First-principles data

1. Mo8Cr [I4/mmm, #139]: r²SCAN Mo 4d projected DOS at the Fermi level (states/eV per Mo atom) 0.38, Cr 3d projected DOS at the Fermi level (states/eV per Cr atom) 0.50
2. La3PdAg2In3 [P-62m]: r²SCAN La 5d projected DOS at the Fermi level (states/eV per La atom) 0.96, La 4f projected DOS at the Fermi level (states/eV per La atom) 0.092, Pd 4d projected DOS at the Fermi level (states/eV per Pd atom) 0.16, Ag 4d projected DOS at the Fermi level (states/eV per Ag atom) 0.050, In 5s projected DOS at the Fermi level (states/eV per In atom) 0.024, In 5p projected DOS at the Fermi level (states/eV per In atom) 0.56
3. LaOs2B2 [Fddd, #70]: r²SCAN La 5d projected DOS at the Fermi level (states/eV per La atom) 0.19, La 4f projected DOS at the Fermi level (states/eV per La atom) 0.056, Os 5d projected DOS at the Fermi level (states/eV per Os atom) 0.47, B 2p projected DOS at the Fermi level (states/eV per B atom) 0.11
4. MoCrSi4 [C2/m, #12]: r²SCAN Mo 4d projected DOS at the Fermi level (states/eV per Mo atom) 0.13, Cr 3d projected DOS at the Fermi level (states/eV per Cr atom) 0.18, Si 3p projected DOS at the Fermi level (states/eV per Si atom) 0.024
5. DyFe2Ge2 [I4/mmm, #139]: r²SCAN Dy 5d projected DOS at the Fermi level (states/eV per Dy atom) 0.35, Fe 3d projected DOS at the Fermi level (states/eV per Fe atom) 0.40, Ge 4s projected DOS at the Fermi level (states/eV per Ge atom) 0.015, Ge 4p projected DOS at the Fermi level (states/eV per Ge atom) 0.15
6. PbSe3 [Pnma, #62]: r2SCAN+rVV10 Pb 6s projected DOS at the Fermi level (states/eV per Pb atom) 0.002, Pb 6p projected DOS at the Fermi level (states/eV per Pb atom) 0.013, Se 4p projected DOS at the Fermi level (states/eV per Se atom) 0.011
7. Ca2IrSn2 [C2/m, #12]: r²SCAN Ca 3d projected DOS at the Fermi level (states/eV per Ca atom) 0.34, Ir 5d projected DOS at the Fermi level (states/eV per Ir atom) 0.59, Sn 5s projected DOS at the Fermi level (states/eV per Sn atom) 0.030, Sn 5p projected DOS at the Fermi level (states/eV per Sn atom) 0.53
8. VBeH [Cmcm]: r²SCAN V 3d projected DOS at the Fermi level (states/eV per V atom) 0.30, H 1s projected DOS at the Fermi level (states/eV per H atom) 0.001
9. YNi2GeSi [I4mm, #107]: r²SCAN Y 4d projected DOS at the Fermi level (states/eV per Y atom) 0.68, Ni 3d projected DOS at the Fermi level (states/eV per Ni atom) 0.75, Ge 4s projected DOS at the Fermi level (states/eV per Ge atom) 0.036, Ge 4p projected DOS at the Fermi level (states/eV per Ge atom) 0.34, Si 3p projected DOS at the Fermi level (states/eV per Si atom) 0.30
10. La2AuZn5 [Cmcm, #63]: r²SCAN La 5d projected DOS at the Fermi level (states/eV per La atom) 1.17, La 4f projected DOS at the Fermi level (states/eV per La atom) 0.14, Au 5d projected DOS at the Fermi level (states/eV per Au atom) 0.070, Zn 3d projected DOS at the Fermi level (states/eV per Zn atom) 0.009
11. TiNi2Ru [P4/mmm]: r²SCAN Ti 3d projected DOS at the Fermi level (states/eV per Ti atom) 0.37, Ni 3d projected DOS at the Fermi level (states/eV per Ni atom) 0.47, Ru 4d projected DOS at the Fermi level (states/eV per Ru atom) 0.98
12. Sc6Ga2ON [Fm-3m, #225]: r²SCAN Sc 3d projected DOS at the Fermi level (states/eV per Sc atom) 0.83, Ga 4s projected DOS at the Fermi level (states/eV per Ga atom) 0.00, Ga 4p projected DOS at the Fermi level (states/eV per Ga atom) 0.009, O 2p projected DOS at the Fermi level (states/eV per O atom) 0.033, N 2p projected DOS at the Fermi level (states/eV per N atom) 0.019
13. MgZn2-type SmRe2: r²SCAN Sm 5d projected DOS at the Fermi level (states/eV per Sm atom) 0.36, Re 5d projected DOS at the Fermi level (states/eV per Re atom) 0.86
14. BaSr2In [Immm, #71]: r²SCAN Ba 5d projected DOS at the Fermi level (states/eV per Ba atom) 0.68, Sr 4d projected DOS at the Fermi level (states/eV per Sr atom) 0.91, In 5s projected DOS at the Fermi level (states/eV per In atom) 0.031, In 5p projected DOS at the Fermi level (states/eV per In atom) 0.96
15. Y5Pd6In11 [Cmmm]: r²SCAN Y 4d projected DOS at the Fermi level (states/eV per Y atom) 0.52, Pd 4d projected DOS at the Fermi level (states/eV per Pd atom) 0.18, In 5s projected DOS at the Fermi level (states/eV per In atom) 0.041, In 5p projected DOS at the Fermi level (states/eV per In atom) 0.25
16. CaAg2Al5 [Immm]: r²SCAN Ca 3d projected DOS at the Fermi level (states/eV per Ca atom) 0.21, Ag 4d projected DOS at the Fermi level (states/eV per Ag atom) 0.043, Al 3p projected DOS at the Fermi level (states/eV per Al atom) 0.25